According to DFT (r2SCAN), Lu6TaBi2 [P-62m] has a modulus of rigidity (G) of 38 GPa and a Young's modulus (Y) of 95 GPa.

At the DFT (r2SCAN) level, ThCr2Si2-type SmIr2Si2 shows a modulus of rigidity (G) of 115 GPa and a Young's modulus (Y) of 285 GPa.